First-principles data

crystal	space group	method	result
(10-10)-oriented Pt3Te8 surface	R-3	r2SCAN	surface energy γ 0.26 J/m²
HgIn2Se3S	R-3m	HSE06	computed min. direct gap 0.73 eV; computed band gap including spin-orbit coupling 0.54 eV